Calculations on the band of the wag of PH2 bonded to Si (one mode per cell) at the reacting site after the step PH3(g) → PH2* + H* (at two neighbouring top atoms (bare Si and bare Si)) on Si(111) slab with H atoms on the remaining surface sites (1.2 nm² cell) with r2SCAN+rVV10 (remark: the product may have lower forms) yield a harmonic wavenumber of 633 cm-1 and a harmonic wavenumber with D in place of H of 490 cm-1. Calculations on $\mathrm{Hf_{Si}}$-$\mathrm{H_{i}}$ in alpha-quartz SiO$_2$ (charge -1, C1 symmetry, local vibrational mode: the 2nd highest of 4) with HSE06 at r2SCAN's lattice yield a harmonic wavenumber (72-site cell, one k-point) of 1407 cm-1. With rev-vdW-DF2, we obtain for the band of the Si-N stretch of NH2 bonded to Si (mixed with the motion of the slab's own bonds; one mode per cell) at the reacting site after the step N-H* + Hf(NEtMe)4 → N-Hf(NEtMe)3* + HNEtMe on (0001)-oriented β-Si$_3$N$_4$ with 6.0 NH$_2$ and 6.0 NH surface species per nm² (1.5 nm² cell) (remark: such values missed their lab check in r2SCAN+rVV10; the product may have lower forms) a harmonic wavenumber of 834 cm-1. Calculations on $\mathrm{Ti_{Al}}$-$\mathrm{H_{i}}$ in AlN (charge 0, Cs symmetry, local vibrational mode: the highest of 3, mainly a stretch of Ti-H) with HSE06 at r2SCAN's lattice yield a harmonic wavenumber of 1838 cm-1.